With r²SCAN, we obtain for the FeB-type TiSi(010) / 4 atomic planes of hcp Ru(0001) / FeB-type TiSi(010) junction (stack listed bottom to top, 3:15:3 surface unit cells, maximum strain 2.1%, twist between close-packed rows of successive crystals 8° then 8°) (remark: an idealized interface; a lower structure may exist) an interlayer spacing (between the lower TiSi and the Ru) of 2.08 Å, a shortest Si–Ru bond length across the TiSi(bottom)/Ru interface of 2.32 Å and a shortest Ti–Ru bond length across the TiSi(bottom)/Ru interface of 2.33 Å. Calculations on the hcp Ru(0001) / fcc Rh(111) junction (listed from the bottom up, strained by up to 0.3%, close-packed rows parallel) with r²SCAN (remark: an idealized interface) yield an interlayer separation d (lower Ru/upper Rh) of 2.16 Å and a Ru–Rh distance of closest approach at the interface with Rh on top of Ru of 2.66 Å. With r²SCAN, we obtain for the bcc Mo(110) / Nb-terminated A15 Nb3Al(001) junction (listed bottom to top, 12:3 surface-cell match, strain ≤ 2.6%, close-packed rows parallel) (remark: an idealized interface) an interface plane spacing, Mo (lower) / Nb3Al (upper) of 0.39 Å, a shortest Mo–Al bond across the interface of lower Mo and upper Nb3Al of 2.61 Å and a shortest Mo–Nb bond across the interface of lower Mo and upper Nb3Al of 2.65 Å. Calculations on the hcp Ru(0001) / C2/m CuAl(010) junction (listed from the bottom up, matched at 11:1 surface cells, strained by up to 2.7%, each crystal's close-packed rows turned from the last one's by 5°) with r²SCAN (remark: an idealized interface; a lower structure may exist) yield an interface plane spacing, Ru (lower) / CuAl (upper) of 2.14 Å, a shortest Ru–Al bond across the interface of lower Ru and upper CuAl of 2.54 Å and a shortest Ru–Cu bond across the interface of lower Ru and upper CuAl of 2.66 Å. Calculations on the fcc Rh(111) / C40 TaSi2(0001) junction (listed from the bottom up, matched at 3:1 surface cells, strained by up to 1.3%, close-packed rows parallel) with r²SCAN (remark: an idealized interface) yield an interface plane spacing, Rh (lower) / TaSi2 (upper) of 2.06 Å, a shortest Rh–Si bond across the interface of lower Rh and upper TaSi2 of 2.32 Å and a shortest Rh–Ta bond across the interface of lower Rh and upper TaSi2 of 2.62 Å. With r²SCAN, we obtain for the interface between fcc Cu(111) and Al3Ir(11-20) (space group P63/mmc) (listed bottom to top, 21:2 surface-cell match, strain ≤ 2.6%, close-packed rows parallel) (remark: an idealized interface) an interface plane spacing, Cu (lower) / Al3Ir (upper) of 2.19 Å, a shortest Cu–Al bond across the interface of lower Cu and upper Al3Ir of 2.39 Å and a shortest Cu–Ir bond across the interface of lower Cu and upper Al3Ir of 2.59 Å. With r²SCAN, we obtain for the C54 TiSi2(001) / 4 atomic planes of rock-salt TiN(001) / C54 TiSi2(001) junction (lowest layer first, 2D unit cells matched 5:12:5, largest strain 3.9%, 15° then 15° between close-packed rows of neighboring crystals, shortest axis a, longest axis c) (remark: an idealized interface) an interlayer distance between TiN and the upper TiSi2 of 2.48 Å, a nearest-neighbor N-Si distance (shortest) across the upper TiN/TiSi2 interface of 2.88 Å, a nearest-neighbor N-Ti distance (shortest) across the upper TiN/TiSi2 interface of 2.11 Å, a nearest-neighbor Ti-Si distance (shortest) across the upper TiN/TiSi2 interface of 2.60 Å and a shortest Ti-Ti distance (between the TiN and the upper TiSi2) of 2.73 Å. With r²SCAN, we obtain for the bcc Mo(110) / Hf-terminated CuAl2-type Hf2Si(110) junction (listed bottom to top, 10:3 surface-cell match, strain ≤ 1%, close-packed rows parallel) (remark: an idealized interface; a lower structure may exist) an interface plane spacing, Mo (lower) / Hf2Si (upper) of 0.79 Å, a shortest Mo–Si bond across the interface of lower Mo and upper Hf2Si of 2.50 Å and a shortest Mo–Hf bond across the interface of lower Mo and upper Hf2Si of 2.93 Å. With r²SCAN, we obtain for the hcp Ru(0001) / 3 atomic planes of N-terminated rock-salt TiN(111) / fcc Rh(111) junction (stack listed bottom to top, 9:7:9 surface unit cells, maximum strain 1.4%, twist between close-packed rows of successive crystals 19° then 19°) (remark: an idealized interface) an interlayer spacing between the lower Ru and the TiN of 1.43 Å, a shortest Ru–N interatomic distance at the lower Ru/TiN interface of 1.95 Å and a shortest Ru–Ti interatomic distance at the lower Ru/TiN interface of 2.75 Å. Calculations on the bcc Mo(110) / 3 atomic planes of Ta-terminated rock-salt TaN(111) / fcc Cu(111) junction (stack listed bottom to top, 10:9:12 surface unit cells, maximum strain 3.8%, twist between close-packed rows of successive crystals 0° then 29°) with r²SCAN (remark: an idealized interface) yield an interlayer spacing between the lower Mo and the TaN of 2.34 Å, a shortest Mo–N interatomic distance at the lower Mo/TaN interface of 3.75 Å and a shortest Mo–Ta interatomic distance at the lower Mo/TaN interface of 2.73 Å. Calculations on the fcc-Ir(111)/bcc-Mo(110)/fcc-Ir(111) double interface enclosing 2 atomic planes of Mo (stack listed bottom to top, 15:14:15 surface unit cells, maximum strain 1.4%, twist between close-packed rows of successive crystals 11° then 11°, leads aligned) with r²SCAN (remark: an idealized interface; a layer is distorted or partly rebuilt; a lower structure may exist) yield an interlayer spacing at the Mo/top Ir interface of 2.17 Å and a minimum interatomic distance d(Mo–Ir) from the Mo to the upper Ir of 2.63 Å. Calculations on the hcp Ru(0001) / 3 atomic planes of O-terminated rutile RuO2(100) / hcp Ru(0001) junction (from bottom to top, 12:5:12 cell coincidence, strain no more than 3%, close-packed rows aligned) with r²SCAN (remark: an idealized interface; a layer is distorted or partly rebuilt; a lower structure may exist) yield an interlayer spacing between the lower Ru and the RuO2 of 1.22 Å, a shortest Ru–O interatomic distance at the lower Ru/RuO2 interface of 1.95 Å and a shortest Ru-Ru distance (between the lower Ru and the RuO2) of 2.58 Å. Calculations on the fcc Rh(111)/TiN(111)/fcc Rh(111) junction with 3 atomic layers of N-terminated rock-salt TiN (stack listed bottom to top, 9:7:9 surface unit cells, maximum strain 1.2%, twist between close-packed rows of successive crystals 19° then 19°, leads aligned) with r²SCAN (remark: an idealized interface) yield an interlayer spacing between the TiN and the upper Rh of 1.71 Å, a minimum N–Rh separation across the TiN/upper Rh interface of 1.99 Å and a minimum Ti–Rh separation across the TiN/upper Rh interface of 2.98 Å. Calculations on the bcc Mo(110) / D022 Al3Nb(112) junction (listed bottom to top, 12:3 surface-cell match, strain ≤ 0.7%, close-packed rows parallel) with r²SCAN (remark: an idealized interface) yield an interface plane spacing, Mo (lower) / Al3Nb (upper) of 2.29 Å, a shortest Mo–Al bond across the interface of lower Mo and upper Al3Nb of 2.63 Å and a shortest Mo–Nb bond across the interface of lower Mo and upper Al3Nb of 2.71 Å. With r²SCAN+rVV10, we obtain for the C11b MoSi2(110) / one sheet of graphene / C11b MoSi2(110) junction (listed from the bottom up, matched at 4:13:4 surface cells, strained by up to 1.1%, each crystal's close-packed rows turned from the last one's by 16° then 16°, taking the sheet's zigzag rows) (remark: an idealized interface) an interlayer spacing (between the lower MoSi2 and the graphene) of 3.30 Å, a shortest Si-C distance (between the lower MoSi2 and the graphene) of 3.30 Å and a shortest Mo-C distance (between the lower MoSi2 and the graphene) of 3.28 Å. Calculations on 7 atomic planes of Ta-terminated cubic (rock-salt) TaN(111) sandwiched between two bcc W(110) electrodes (stack listed bottom to top, 6:5:6 surface unit cells, maximum strain 1.3%, twist between close-packed rows of successive crystals 19° then 19°) with r²SCAN (remark: an idealized interface) yield an interlayer spacing between the lower W and the TaN of 2.40 Å, a shortest W–N interatomic distance at the lower W/TaN interface of 3.77 Å and a shortest W–Ta interatomic distance at the lower W/TaN interface of 2.64 Å.